| Formula | Symmetry | System | Method | Remark | Result |
|---|---|---|---|---|---|
| cleavage of chlorine from surface-bound Ta(CH3)Cl2, with Ta(CH3)Cl and Cl both staying adsorbed, on TaSi2(10-12) terminated by silicon | - | - | optB88-vdW//rev-vdW-DF2 | this method puts whole depositions too far uphill; the surface itself rearranges | reaction energy relative to isolated adsorbed species, without coadsorbate interactions 0.06 eV |
| ring-opening step cyclo[CCCHCHCH]* → CHCHCCCH* on Co/Si-terminated CoSi(100) | - | - | harmonic transition-state theory on r2SCAN+rVV10//rev-vdW-DF2 | the same calculation in rev-vdW-DF2 missed its lab check on barriers; the saddle has no imaginary mode on a rigid slab; the slab's lower magnetic state isn't used | log10 k_fwd (s⁻¹) at 200 °C 0.1; log10 k_fwd (s⁻¹) at 300 °C 2.4; log10 k_fwd (s⁻¹) at 400 °C 4.0; log10 of the reverse rate coefficient in s⁻¹ at 300 °C 1.8 |
| neutral H atom interacting with a neutral Mo atom in vacuum | - | most stable electronic state found, plus sign indicates excess positive charge on the Mo side | scalar-relativistic r2SCAN | - | dipole moment function μ(R) at R = 0.25 Å 0.22 D; dipole moment function μ(R) at R = 0.3 Å 0.25 D; dipole moment function μ(R) at R = 0.35 Å 0.28 D; dipole moment function μ(R) at R = 0.4 Å 0.32 D; dipole moment function μ(R) at R = 0.45 Å 0.35 D; dipole moment function μ(R) at R = 0.5 Å 0.40 D |
| gaseous Hf(NH3)⁺ | - | doublet, cation of: amminehafnium | B2GP-PLYP-D3(BJ)//ωB97X-D3(BJ) | spin-contaminated | electronic energy of the quartet relative to the doublet 0.47 eV |
| HfZrO4 | P-1 | Ga on Zr's site, an ordered alloy | r2SCAN with HSE06 band edges + a polaron self-interaction correction | a charge may not be stable; the host's gap may be too narrow; the carriers probably lie mostly on the host's atoms; this method missed its lab check | (+/0) thermodynamic transition level above the valence band edge 0.93 eV; donor ionization energy (+/0) 4.45 eV; acceptor ionization energy (0/-) 1.05 eV; (0/-) thermodynamic transition level below the conduction band edge 4.33 eV |
| (NH2 + H)/AlN(10-10) (one Al-NH2 bond per top Al, one N-H bond per top N) | - | C atom (in C3H9Si; bonded to 3 H and Si; one of 3 alike) of the adsorbed product of the step N-H* + SiMe3(NMe2) → N-SiMe3* + HNMe2, θ = 1.08 nm⁻² | PBEsol ΔSCF on r2SCAN+rVV10 geometries | its lab check passed, but had no case like this; the product may have lower forms | carbon 1s ionisation energy referred to the adsorbate-free surface's vacuum level after calibration against a single measured line 288.32 eV |
| polar Pca2₁ phase of ZrO2 with 6.25 cat.% Al and compensating vacancies on 1.56% of O sites | - | (001) layer under equibiaxial strain of 0%, one Zr30Al2O63 special quasi-random cell, domain-wall-free switching with interchange of spacer and polar sublayers | r2SCAN+rVV10 | - | transition-state volume per cation 33.65 Å³; calculated E_g (at the transition state) 4.00 eV |
| rutile-structured TiO2 with Ti-site co-substitution of 1 Al and 1 P per 8-f.u. supercell | - | lowest in energy of the configurations sampled, zero-stress P1 structure, undistorted rutile axes a ≤ b, monodomain at 0 K with strain held fixed | DFT-PBEsol | the same calculation in r2SCAN+rVV10 missed its lab check; the cell is polar, so this may be a frozen ferroelectric's response; undoped rutile TiO2 comes out much too soft | ε_r along c between E = −1 and +1 MV/cm 51.8; dielectric polarization induced by a c-axis bias of 1 MV/cm of the stiffer polarity 4.24 μC cm⁻²; volumetric energy density stored at a c-axis bias of 1 MV/cm of the stiffer polarity 2.07 J/cm³; field-induced polarisation along c at 1 MV/cm, softer sense 4.76 μC cm⁻²; volumetric energy density stored on charging to 1 MV/cm along c with the softer bias polarity 2.41 J/cm³ |
| gas-phase dissociation Fe(CO)3(SMe2) → Fe(CO)2(SMe2) + CO | - | - | r2SCAN-D4//ωB97X-D3(BJ) | not checked against measurements; a ground state's spin is unsure | 0 K bond dissociation energy 1.80 eV |
| CH2CNCH2 adsorbed on Ni/Si-terminated NiSi(111) | - | - | optB88-vdW//rev-vdW-DF2 | the same calculation in rev-vdW-DF2 missed its lab check; the surface itself rearranges | ΔE_f (vs. CH4(g), NH3(g), H2(g)) 2.98 eV |
| amorphous InGaZnO4 of low density (5.24 g/cm³) | - | O atom (of a hydroxyl; neighbours Zn at 1.97 Å (which has 4 O), Zn at 2.17 Å (4 O), In at 2.20 Å (5 O); H at 0.970 Å; 0.97 Å from the defect) at interstitial H (charge +1; as a hydroxyl; nearest metals Zn at 2.4 Å, In at 2.6 Å, Zn at 2.6 Å, Zn at 2.8 Å and In at 2.9 Å) | r2SCAN with a full core hole | such values missed their lab check; a learned potential made the glass | O K-edge NEXAFS onset shift referenced to the same atom without the defect 2.26 eV; O K-edge absorption centroid shift relative to the same atom without the defect 0.57 eV |
| reaction Cu(hfac)2* → Cu(CF3C(O)CC(CF3)O)(hfac)* + H* on Al-terminated θ-CuAl2(001) precovered with 21.9 Cu per nm² | - | 1.83 nm² cell, hfac: hexafluoroacetylacetonate | harmonic transition-state theory on optB88-vdW//rev-vdW-DF2 | the same calculation in rev-vdW-DF2 missed its lab check on clean surfaces' barriers; the surface itself rearranges; counts from the reactant's rearranged layer; the layer is metastable; may be too fast, as any rise to the separated fragments isn't counted | log10 of the reaction probability per gas-surface collision at 300 °C 0.0 |
| regular Si-Si bond with added 2 H near the interface of SiO2 on Si(001) | - | 0.2 Å deep in a-SiO2, measured from interface 2 | HISS | one site in one model; a metastable level in HSE06; the passivant doesn't stay bonded at the defect; the defect moves or rebonds away from this site; the same calculation in HSE06 missed its lab check | defect level (+2/+1) above E_V of silicon 0.15 eV |
| quartz (SiO2) | P3_221, trigonal | silicon self-interstitial, total magnetic moment 0 μB for q = +4 and 1 μB for q = +3, metastable configuration at q = +4 | DFT-r2SCAN | a lower electronic state was found; one charge is never the lowest (negative U); an unsure charge correction; one vibration describes it poorly; such barriers missed their lab check, and real ones can be far lower | classical thermal barrier for hole capture from the 1D configuration-coordinate model, starting charge state +3 0.73 eV; hole capture barrier from Marcus theory (initial charge state +3) 0.45 eV |
| gas-phase reaction IrBr3 + H2 → IrHBr2 + HBr | - | - | r2SCAN-D4//PBE0-D3(BJ) | not checked against measurements; a ground state's spin is unsure | enthalpy change of the reaction at 298 K 6.3 kJ mol⁻¹ |
| gas-phase reaction SeH(iPr) → Se + C3H8 | - | - | CCSD(T)//PBE0-D3(BJ) | not checked against measurements | enthalpy change of the reaction at 298 K 159.2 kJ mol⁻¹ |
| amorphous Al2O3 with 7.2 F per nm² | - | C atom (bonded to 3 H and O) of intact adsorbed MeOH, coverage 0.90 per nm² | HSE06 ΔSCF on r2SCAN+rVV10 geometries | its lab check passed, but had no case like this; one small patch, and a learned potential made the glass; the surface is metastable, as it has a lower form | carbon 1s ionisation energy referred to the adsorbate-free surface's vacuum level after calibration against a single measured line 293.73 eV |
| Si0.5Ge0.5(100)-(2×1), with one H on each dimer atom | - | reaction Si-H* + SiHCl3 → Si-Cl* + SiH2Cl2, 1.22 nm² cell, gas at 10 Pa | transition-state theory on optB88-vdW//r2SCAN+rVV10 | r2SCAN+rVV10 missed its lab check on sticking probabilities; one random arrangement of the alloy; with estimated vibrations | log10 of the site-normalized net reaction rate in s⁻¹ at 150 °C, with competing channels neglected -13.1; log10 of the site-normalized net reaction rate in s⁻¹ at 250 °C, with competing channels neglected -10.6; log10 of the site-normalized net reaction rate in s⁻¹ at 350 °C, with competing channels neglected -8.8; log10 of the site-normalized net reaction rate in s⁻¹ at 450 °C, with competing channels neglected -7.6 |
| an adlayer of dmpd on Ru(0001) | - | 1.02 nm² cell, dmpd: 2,4-dimethylpentadienyl | rev-vdW-DF2 | - | work function Φ at 1.0 nm⁻² 4.07 eV; q_Bader per adsorbate (average, 1.0 nm⁻²) -0.61 e; work function Φ at 2.0 nm⁻² 3.45 eV; q_Bader per adsorbate (average, 2.0 nm⁻²) -0.72 e; work function Φ at 2.9 nm⁻² 2.98 eV; q_Bader per adsorbate (average, 2.9 nm⁻²) -0.74 e |
| the gas-phase reaction SiCl3(OiPr) → SiCl3(OH) + propene | - | - | transition-state theory on PBE0-D3(BJ) | not checked against measurements | decadic logarithm of k∞ in s⁻¹ at a temperature of 200 °C -10.3; decadic logarithm of k∞ in s⁻¹ at a temperature of 300 °C -6.0; decadic logarithm of k∞ in s⁻¹ at a temperature of 400 °C -3.0 |
| wurtzite-structure AlN containing 16.7 at.% zinc and 16.7 at.% zirconium relative to total cations | - | (0001) film, biaxial strain ε = -2%, one quasi-random cation arrangement in an Al32Zn8Zr8N48 cell | r2SCAN+rVV10 | this method missed its lab check | kt² 6.5 % |
| Re(0001) with 1.0×10¹⁴ F/cm² on its terrace | - | etch step *ReF + *F → ReF2(g) (the Re is an adatom, and takes F from the terrace), in-plane supercell area: 1.05 nm2 | RPBE//r2SCAN+rVV10 | not checked against measurements; a higher saddle may lie on the way | barrier height 0.51 eV; reverse barrier from the adsorbed products 0.73 eV |
| polar orthorhombic (Pca21) HfO2 with Sc on 6.25% of the cation sites and compensating vacancies on 1.56% of the O sites | - | (111) film at +2% biaxial strain, one quasi-random Hf30Sc2O63 cell | DFT-r2SCAN | not checked against measurements | tr(ε^S)/3 (static, relative) 24.7; out-of-plane static dielectric constant at fixed strain 22.5; average high-frequency dielectric constant ε_∞ 4.66; clamped static relative permittivity along a (long axis) 20.3; ε_b at fixed strain (static) 26.2; static dielectric constant parallel to the polarization axis c at constant strain 27.5 |
| wurtzite ZnO | P63mc | Ca on Zn's site, neutral | DFT-r2SCAN | - | off-center displacement of Ca 0.06 Å |